Simulation summary

optB88-vdW//rev-vdW-DF2 predicts that the reaction CH3C(CH)O* → CH3CO* + CH* on Ir(111) (remark: not checked against measurements) has a reaction energy (each species adsorbed separately) of -0.45 eV.
rev-vdW-DF2 gives the reaction Al(acac)Cl2* → AlCl2* + acac* on Al-terminated θ-CuAl2(001) (acac: acetylacetonate) (remark: this method puts whole depositions too far uphill; an adsorbate has partly split; the surface itself rearranges) a reaction energy (each species adsorbed separately) of 0.35 eV.
rev-vdW-DF2 predicts that the reaction MoCp(NO)* → Mo(NO)* + (Cp)* on Mo(321) (remark: this method puts whole depositions too far uphill; a ligand is bound by another atom than usual) has a reaction energy (each species adsorbed separately) of -0.23 eV.
rev-vdW-DF2//r²SCAN+rVV10 gives the etch step *OH + *OH → *O + H2O(g) (H2O forming from OH and a neighbouring OH; once the site has reacted with 2 HCl) on bare wurtzite ZnO(10-10) (1.34 nm² cell) (remark: not checked against measurements; the initial surface may have a lower form) a reaction energy (to the separated products) of 2.14 eV and a reaction energy (to the adsorbed products, before desorption) of 0.96 eV.
optB88-vdW//rev-vdW-DF2 predicts that the reaction SiH2OH* → SiH2* + OH* on Ru(10-11) (remark: not checked against measurements) has a reaction energy (each species adsorbed separately) of 0.40 eV.
RPBE//r²SCAN+rVV10 predicts that the reaction H* + H* → H2(g) (recombinative desorption) with one atom from each of two neighbouring top atoms that aren't dimerised (SiH-H and SiH-H) on hydrogen-covered silicon (001)-2×1 surface with its in-plane lattice parameter changed by −1.5% (A = 2.29 nm² per surface cell) (remark: not checked against measurements) has a reaction energy (to the separated products) of -0.14 eV, a reaction energy (to the adsorbed products, before desorption) of -0.12 eV and a desorption energy of the gaseous product of -0.02 eV.
r²SCAN+rVV10 gives the reaction CH3* + H* → CH4(g) (recombinative desorption) at two neighbouring top atoms (Si-CH3 and Si-H) on otherwise H-capped (0001) surface of the 4H polytype of SiC (in-plane supercell area of 0.98 nm²) (remark: not checked against measurements) a reaction energy (to the separated products) of 3.02 eV and a reaction energy (to the adsorbed products, before desorption) of 3.32 eV.
PBE0-D3(BJ) on r²SCAN+rVV10 geometries predicts that the reaction Si-H + H2O → Si-OH + H2 of one molecule with one Si-H bond in hydrogenated amorphous silicon carbide (SiC:H) with 42% H (modelled as Si40C44H60) (at one 1.49 Å bond picked for a low product, with the attacked Si bonded to 1 H and 3 C, and the leaving H to 1 Si) (remark: the same calculation in r2SCAN+rVV10 missed its lab check on reaction energies; the glass is a bond-switching model) has a reaction energy (from the free gas and the empty glass, with the by-product removed to the gas, negative if favourable) of -0.90 eV.
rev-vdW-DF2 gives CH3I* → CH3* + I* on Rh(111) (remark: not checked against measurements) a reaction energy (each species adsorbed separately) of -1.40 eV.
RPBE//rev-vdW-DF2 gives H2(ads) → 2 H(ads) on mixed-terminated (Hf/N) HfN(100) (remark: not checked against measurements; the program warned about an electronic state) a reaction energy (each species adsorbed separately) of -0.76 eV.
r²SCAN+rVV10//rev-vdW-DF2 gives the reaction C6H6* → CHCHCHCHCHCH* on W(110) (remark: not checked against measurements) a reaction energy (each species adsorbed separately) of -0.64 eV.
optB88-vdW//rev-vdW-DF2 gives dissociation of adsorbed CH3CHC into CH2CHC* and H* on Si-terminated t-MoSi2(112) (tetragonal) (remark: not checked against measurements; the surface itself rearranges) a reaction energy (each species adsorbed separately) of -0.50 eV.
HSE06-D3(BJ)//r²SCAN+rVV10 with a ωB97M-V cluster correction predicts that the etch step (*O)2Si(CH3)2 + H2O(g) → (*O)2Si(CH3)(OH) + CH4(g) (H2O replacing CH3) on amorphous SiO2 with 4.1 Si-CH3 per nm² (at the Si that starts bonded to O at 1.64, O at 1.65, C at 1.84 and C at 1.85 Å, whose 1.85 Å bond breaks, 1.45 nm² cell) (remark: not checked against measurements; may include the release of crowding strain; one patch of a glass that a learned potential made; one site of one small amorphous model) has a reaction energy (from the separated reactants to the separated products) of -1.17 eV and a reaction energy (from the separated reactants to the adsorbed products, before desorption) of -1.45 eV.
rev-vdW-DF2//r²SCAN+rVV10 predicts that the reaction MoO2Cl2 → MoOCl2* + O* (dissociative adsorption) on adsorbate-free Al(111) (A = 1.10 nm² per surface cell) (remark: not checked against measurements; other bonds change too) has a reaction energy (from the separated reactants to the product) of -4.04 eV.
r²SCAN+rVV10//rev-vdW-DF2 predicts that the surface reaction CH3N(CH)CH_ads → CH3NCH_ads + CH_ads at the Al/Ir-terminated (110) surface of IrAl (remark: not checked against measurements) has a reaction energy (each species adsorbed separately) of 0.41 eV.
rev-vdW-DF2 predicts that the dissociation of adsorbed cyclo[C(CH2CH3)(SiH2)CHCHCHCH] into adsorbed EtCp and SiH2 on the Ru/Si-terminated (110) surface of CsCl-type RuSi (remark: not checked against measurements) has a reaction energy (each species adsorbed separately) of 0.33 eV.